Formula  System  Method  Remark  Result
clean c-TaN(100), distorted  reaction MoO2Br2 → MoOBr2* + O*, A = 1.54 nm², P = 10 Pa  transition-state theory on optB88-vdW//r2SCAN+rVV10  r2SCAN+rVV10 missed its lab check on sticking probabilities; a higher saddle may lie on the way; its electronic state is in doubt; other bonds change too; the ideal slab's distortion is peculiar to this cell; the saddle may be that of another motion; with estimated vibrations  log10 k_fwd (k_fwd in s⁻¹, adsorbed reactant) at 250 °C 2.4
amorphous Si3N4 with 4.3 F and 4.3 NH per nm²  reaction N-H* + Hf(OtBu)4 → N-Hf(OtBu)3* + tBuOH (Hf(OtBu)4 = tetrakis(tert-butoxo)hafnium), 1.16 nm² cell, gas at 10 Pa  transition-state theory on r2SCAN+rVV10  not checked against measurements; its edge-sharing tetrahedra may be unusually reactive; one patch of a glass that a learned potential made; the slab has a lower form  activation energy from the local Arrhenius slope for gaseous product desorption at 250 °C 0.68 eV; log₁₀ of the Arrhenius prefactor for desorption of the gaseous reaction product, in s⁻¹, at 250 °C 17.9; log10 of the rate coefficient for desorption of the gaseous product in s⁻¹ at 250 °C 11.4
a-HfO2 with 6.7 F/nm²  MoO2Cl2 adsorbed, A = 1.19 nm², P = 10 Pa  transition-state theory on HSE06-D3(BJ)//r2SCAN+rVV10  not checked against measurements; includes a rearrangement of the surface; one patch of a glass that a learned potential made; the slab has a lower form  common logarithm of the fraction of sites occupied by the intact molecule at equilibrium at 250 °C, disregarding reactions 0.0
bare TiN(100)  reaction Mo(cht)(CO)3 → C10H7MoO3* + H* (by C-H scission, on the surface's metal atoms; Mo(cht)(CO)3 = tricarbonyl(cycloheptatriene)molybdenum) at a full inhibitor layer of pyridine (bound by pyridine → C5H4N* + ½ H2; 4.5 per nm²), 1.78 nm² cell, gas at 10 Pa  transition-state theory on optB88-vdW//r2SCAN+rVV10  not checked against measurements; a higher saddle may lie on the way; its electronic state is in doubt; with estimated vibrations  activation energy for reaction out of the adsorbed state from the Arrhenius equation at 250 °C 3.13 eV; log10 k_fwd (k_fwd in s⁻¹, adsorbed reactant) at 250 °C -19.3
clean W(110)  reaction HfCl4 → HfCl3* + Cl* at a full inhibitor layer of imidazole (bound by imidazole → C3H3N2* + ½ H2; 6.1 per nm²), less one molecule per cell,, simulation cell cross-section 1.48 nm²  r2SCAN+rVV10  an unconfirmed saddle; the inhibitors move aside, over an unknown barrier  length of the reacting Hf–Cl bond in the transition-state structure 3.05 Å; length of the reacting Cl–W bond in the transition-state structure 2.63 Å
(0001) surface of wurtzite CoO bearing 5.7 bridging OH groups per square nanometre, representing cobalt native oxide  reaction O-H* + MoO2Cl2 → O-MoO2Cl* + HCl at a full inhibitor layer of butylphosphonic acid (bound by BuPO3H2 → PC4H10O3* + H*; 2.8 per nm²), less one molecule per cell,, A = 1.40 nm², P = 10 Pa  transition-state theory on optB88-vdW//r2SCAN+rVV10  not checked against measurements; this method nearly closes the oxide's gap; with estimated vibrations  activation energy for reaction out of the adsorbed state from the Arrhenius equation at 400 °C 0.73 eV; log10 k_fwd (k_fwd in s⁻¹, adsorbed reactant) at 400 °C 7.0; log10(k_rev/s⁻¹) at 400 °C 11.3; log10 of the reaction probability per surface collision at 400 °C 0.0
amorphous Al2O3 with 7.2×10¹⁴ OH/cm²  reaction O-[C10H23Si]* + MoO2Cl2 → O-MoOCl2(O[C10H23Si])* at a full inhibitor layer of (dimethylamino)dimethyl(octyl)silane (bound by SiMe2(nOct)(NMe2) + H* → SiC10H23* + C2H7N; 2.7 per nm²), simulation cell cross-section 1.11 nm²  r2SCAN+rVV10  not checked against measurements; an unconfirmed saddle; one patch of a glass that a learned potential made; the slab has a lower form  TS energy relative to separated reactants 0.65 eV; energy barrier with respect to the adsorbed state 1.28 eV
dried a-SiO2 substrate with strained Si exposed at the surface and free OH at 1.4 groups/nm²  methoxo(methyl)bis(methylcyclopentadienyl)hafnium adsorbed, simulation cell cross-section 1.45 nm²  transition-state theory on r2SCAN+rVV10  not checked against measurements; one patch of a glass that a learned potential made; the slab has a lower form  Arrhenius activation energy for molecular desorption (250 °C) 1.98 eV; lg(A/s⁻¹) for desorption of the undissociated molecule, T = 250 °C 21.8; log10(k_des/s⁻¹) for molecular desorption at 150 °C -1.8; log10(k_des/s⁻¹) for molecular desorption at 250 °C 2.7; log10(k_des/s⁻¹) for molecular desorption at 350 °C 5.8; log10(k_des/s⁻¹) for molecular desorption at 450 °C 8.0